| Crystal | Symmetry | Theory | Result |
|---|---|---|---|
| SrPd$_2$Ag$_4$ | I4/mmm, tetragonal | r2SCAN meta-GGA | Sr 4d PDOS at E$_F$ (states/eV/Sr atom) 0.47; Pd 4d PDOS at E$_F$ (states/eV/Pd atom) 0.30; Ag 4d PDOS at E$_F$ (states/eV/Ag atom) 0.040 |
| Ta$_3$Rh | Pm-3n, cubic | r2SCAN meta-GGA | Ta 5d PDOS at E$_F$ (states/eV/Ta atom) 0.34; Rh 4d PDOS at E$_F$ (states/eV/Rh atom) 0.27 |